reaction Ru(EtCp)* → Ru* + (EtCp)* on Ru(10-11) by rev-vdW-DF2 (remark: this method puts whole depositions too far uphill) -> ΔEr (each adsorbed species calculated separately) -0.13 eV